Computed values

At the r2SCAN+rVV10 level, the band of the wag of NH2 bonded to Si (mixed with the Si-N stretch of NH2 bonded to Si; 4 modes per cell) on fully passivated Si(100)-2×1 with one NH2 on each dimer atom along one side of the row and one H on each along the other (1.2 nm² surface cell) shows a harmonic wavenumber (intensity-weighted mean) of 528 cm-1 and a harmonic wavenumber with D in place of H of 428 cm-1.